Simulation summary

formula	space group	system	experiment	theory	remark	work function φ [eV]
ordered Sn₀.₅Si₂.₅C	#8	(010) surface, 7.1 Å thin film	-	DFT-PBE	-	4.68
elemental silicon-II	-	(001) surface, 4.6 Å thin film	Si (Fd-3m): work function 4.85 eV (single crystal, (001) face, 2x1 reconstructed clean surface)	revPBE	-	3.66
zinc-blende NbN	F-43m	(110) surface, 11.8 Å film	NbN (phase not stated): work function 3.92 eV	DFT (LDA)	-	4.48
PbCdTe2	R-3m	(11-20) surface, 6.6 Å film	-	DFT-PBEsol	-	4.20
MnP	-	(001) film, about 9 Å thick, with As for the outermost P	-	DFT (LDA)	doubtful: the cells may be in different spin or electronic states, so their differences needn't come from the stated change	5.10
Bi₂PdPtY₂	#160	(11-20) surface, 9.4 Å thin film	-	DFT-PBEsol	-	3.62
Ga₆La₂Mn	-	(111) surface slab, approximately 10 Å thick, indexed in the ordered unit cell, with Cd on the outermost Ga sites	-	DFT-PBE	-	3.85
FeB-type YNi	Pnma	(010) surface, 4.1 Å film	-	DFT-PBEsol	doubtful	3.22